Computed values

TASK on r²SCAN geometries run on SnO2 (P42/mnm) with H on 2.08% of the O sites (1.1×10²¹ cm⁻³), periodic array of neutral dopants, at the undoped r2SCAN lattice, no spin-orbit coupling (remark: not checked against measurements) finished: n/ND = 1
LAK on r²SCAN geometries run on Ga2O3 in the amorphous phase, Ga atom (neighbours O at 1.86, 1.88 and 1.89 Å; nearest metal Ga at 2.92 Å; 1.85 Å from the defect) with the most spin in its sphere at an O vacancy (charge +1; the missing O was bonded to 3 Ga; nearest metals Ga at 1.8 Å, Ga at 1.8 Å, Ga at 1.9 Å, Ga at 3.4 Å and Ga at 3.5 Å) (remark: a learned potential made the glass; this form is never the stable one in HSE06) finished: local s spin magnetization inside the PAW sphere = 0.132 electrons, p-projected spin density integrated over the atomic PAW sphere = 0.118 electrons, d contribution to the atomic spin moment inside the PAW sphere = 0.005 electrons